[r²SCAN] NaTl2 (space group I4/mmm, tetragonal): average volume of sodium atoms by Bader partitioning = 10.7 Å^3, average volume of thallium atoms by Bader partitioning = 36.6 Å^3
[r²SCAN] Sr2Ag3Zn4Al (space group P-4m2, tetragonal): average volume of strontium atoms by Bader partitioning = 19.7 Å^3, average volume of silver atoms by Bader partitioning = 25.4 Å^3, average volume of zinc atoms by Bader partitioning = 20.2 Å^3, average volume of aluminum atoms by Bader partitioning = 17.9 Å^3
[r²SCAN] NbIr2Pt (space group P4/mmm, tetragonal): average volume of niobium atoms by Bader partitioning = 11.2 Å^3, average volume of iridium atoms by Bader partitioning = 16.3 Å^3, average volume of platinum atoms by Bader partitioning = 16.4 Å^3
[r2SCAN+U] CaAgCuF6 (space group P-1, triclinic): average volume of silver atoms by Bader partitioning = 16.0 Å^3, average volume of calcium atoms by Bader partitioning = 12.0 Å^3, average volume of copper atoms by Bader partitioning = 9.1 Å^3, average volume of fluorine atoms by Bader partitioning = 14.5 Å^3